Calculated properties

When HfSnZrSe5Te (Cm) is calculated with HSE06+D3(BJ) (remark: doubtful: it includes the strain energy of another functional's geometry), the formation energy per atom is -1.04 eV/atom.
When ordered Ga0.8Al0.2P (R3m) is calculated with r2SCAN, the cell parameter a is 3.859 angstrom, the c is 47.25 angstrom, the density is 3.766 g/cm3 and the mean nearest-neighbor separation is 2.362 angstrom.
When SnGe2N4 (Imma) (+1% biaxial strain parallel to (010)) is calculated with r2SCAN, the energy relative to the unstrained structure is 3.490 meV/atom and the direction-averaged in-plane stress σip (positive for tension) is 5.011 GPa.
When GaAl3N4 (P3m1) (-0.75% uniaxial strain along [0001]) is calculated with CHGNet 0.3.0 (machine-learned potential), the average volume per atom is 10.8 Å^3/atom.
When Ba2Lu2Ag2SeS5 (Cm) is calculated with MACE-MPA-0 (machine-learned potential), the formation energy per atom is -1.58 eV/atom.
When TeSe3O8 (Pm) is calculated with SCAN+rVV10, the formation energy per atom is -0.91 eV/atom.
We ran LDA on PbCdSn2Se4 (C2/m) and found that its formation energy per atom is -0.42 eV/atom.
We ran MACE-MPA-0 (machine-learned potential) on ZrPd3Au2 (Cmmm) (-2% biaxial strain parallel to (001)) and found that its average volume per atom is 16.7 Å^3/atom.